Computed values

At the DFT-PBEsol level, La4SbSe2S (space group Imma, no. 74) shows an E_f of -1.9 eV atom⁻¹. As measured, Sc2O3 (cubic, Ia-3) has a band gap of 6.0 eV. According to DFT-HSE06, scandium sesquioxide (Sc2O3) (space group R-3c, no. 167) has a theoretical band gap of 6.0 eV. According to DFT-r2SCAN, the (11-20) surface of BeZnTe2 (space group P3m1, no. 156) (6.2 Å thick) has a CBM depth below vacuum of 3.6 eV. At the DFT-PBEsol level, BaSr3S4 (space group P63/mmc, no. 194) shows an E_f of -2.1 eV atom⁻¹. According to HSE12s, Pt2Pd5 (space group C2/m, no. 12) has an average DOS within approximately ±0.2 eV of the Fermi level of 1.283 states/eV per atom. At the DFT-HSE06 level, the (110) surface of Ca2ZnO3 (space group Cmc21) (11.2 Å film) (remark: doubtful: the cells may differ in a second way, such as a distortion that only some of them made, so their differences needn't come from the stated change) shows an ionization energy of 4.4 eV. According to DFT-r2SCAN, Cd substituting for Li (8-fold site) in Li9NS3 (space group Pm-3m) (1 in 36) has a theoretical width of the largest electronic gap close to EF of 2.015 eV and a theoretical E_LUMO − E_HOMO of 0.713 eV. According to DFT-PBEsol, the (001) surface of Ti6MoCo5 (space group Immm, no. 71) (18.8 Å thick) has a net magnetic moment μ of 0.0 μ_B/atom. As measured, ZnGa2Se4 (phase not stated) has a band gap of 2.2 eV (298 K, approximate). According to DFT-PBEsol, zinc selenogallate (ZnGa2Se4) (space group P-42m, no. 111) has a theoretical width of the largest electronic gap close to EF of 1.203 eV and a theoretical E_LUMO − E_HOMO of 1.203 eV. At the DFT-r2SCAN level, the (001) surface of La2Ni3Si2 (space group C2/m) (11.9 Å film) shows a ⟨dNN⟩ of 2.495 Å, an extent of the slab's atomic coordinates along the surface normal of 10.52 Å and a smallest interatomic separation of 2.234 Å. At the HSE03 level, the (110) surface of Ra2SrPtO6 (space group Fm-3m, no. 225) (6.1 Å thick) (remark: doubtful) shows a theoretical band gap of 0.3 eV. According to DFT-r2SCAN, the (100) surface of VCr7 (space group I4/mmm) (8.0 Å film) has a theoretical band gap of 0.0 eV. At the DFT-HSE06 level, the (010) surface of FeIr5 (space group Cm, no. 8) (8.1 Å thick) (remark: doubtful: it includes the strain energy of another functional's geometry) shows a surface energy σ of 3.0 J/m^2. According to optPBE-vdW, the (001) surface of HfTiGe (space group I4/mmm) (14.7 Å film) has a workfunction of 3.6 eV. According to PET-OMat-S+D3(BJ) (machine-learned potential), Ge_{Sb} in tetradymite-type Sb2SeTe2 (site fraction 1/14) has a ΔE_sub of 0.0 eV. According to HSE12s, Hf_{Zr} in a sheet of ZrSe2I2 (x_Hf = 16.7%) has an ionization energy of 6.4 eV.